Calculated properties

## Sr₂PdO₃ in Immm
DD-r2SCANH with spin-orbit coupling results
calculated VBM–CBM gap: 2.52 eV

## YAu₂ in Imma, without spin polarization
DFT-PBE results
calculated VBM–CBM gap: 0.00 eV

## BiNBr₃ in F222
DFT-HSE06 results
calculated VBM–CBM gap: 3.62 eV

## RbPaSe3 in P63/mmc
DFT-HSE06 results
calculated VBM–CBM gap: 1.28 eV